DFT results

crystal	symmetry	case	functional	remark	result
HfPtSi	F-43m	-	PET-MAD-S 1.6+D3(BJ) (machine-learned potential)	-	polycrystalline longitudinal sound velocity 4.728 km/s; speed of sound (shear waves, polycrystal) 2.399 km/s; ΘD (elastic) 303.4 K
Sb2CO5	#44	at 4.5 GPa	PBE+D3(BJ)	-	unit-cell parameter a 3.386 Å; unit-cell edge length b 4.462 Å; lattice constant c 13.16 Å; ρ 5.606 g/cm³; average nearest-neighbor distance 1.717 Å; shortest center-to-vertex distance in the C coordination polyhedron 1.281 Å
Cs2Cr2Al2O7	Imm2	-	PBE+U	-	net spin moment 0.31 μ_B/atom
Al2CuRu	#123	-3% biaxial strain in the (100) plane, other dimensions held	DFT-PBEsol	-	DOS within ~0.2 eV of EF 0.287 states/eV per atom; Fermi velocity averaged over the Fermi surface 6.748 10⁵ m/s; elastic strain energy 29.90 meV/atom; mean biaxial stress (tension positive) -13.31 GPa
Cr2PAs	#31	+1% uniaxial strain along [010]	DFT-PBE	-	cell volume per atom 13.3 A^3/atom
In2NSb	#156	-	WC	doubtful	DOS within ~0.2 eV of EF 0.282 states/eV per atom; Fermi velocity averaged over the Fermi surface 7.672 10⁵ m/s
AgCo6	#164	-	DFT-PBE	-	DOS within ~0.4 eV of EF 0.879 states/eV per atom; DOS spin polarization near EF -54.15 %; maximum atom-resolved spin moment 1.734 Bohr magnetons
FeB-type TiSi	Pnma	+1% uniaxial strain along [010], other dimensions held	PET-OMat-S (machine-learned potential)	-	elastic strain energy 1.173 meV/atom; stress along the uniaxial loading direction (positive for tension) 2.519 GPa
InAlO3	P63/mmc	-	DFT-r2SCAN	-	theoretical bandgap 3.00 eV
NiPd2PtSi4	#6	-1% uniaxial strain along [100]	MACE-MPA-0 (machine-learned potential)	-	elastic strain energy 0.826 meV/atom; stress along the uniaxial loading direction (positive for tension) -1.882 GPa
SnO	-	sheet	DFT-PBE	-	theoretical lowest direct band-gap energy E_dir 2.842 eV
Pb3Si3N8	#146	-	AM05	doubtful: the gap is so narrow that the bands may be inverted	CBM effective mass 0.14 mₑ
SnRbCsCl6	#216	-	PET-OMat-S (machine-learned potential)	-	cell volume per atom 33.2 A^3/atom
Ta2N	#164	-1.2% uniaxial strain along [0001]	DFT-PBEsol	-	DOS within ~0.2 eV of EF 0.366 states/eV per atom; Fermi velocity averaged over the Fermi surface 6.678 10⁵ m/s; elastic strain energy 1.596 meV/atom; stress along the uniaxial loading direction (positive for tension) -3.484 GPa
B3SbAs2	#44	-	DFT (LDA)	-	theoretical bandgap 0.79 eV
Zr2PbCaS6	#25	-	DFT-r2SCAN	doubtful: it relaxed to a cell whose proportions differ from the given one's by over 8%	formation energy per atom -1.56 eV/atom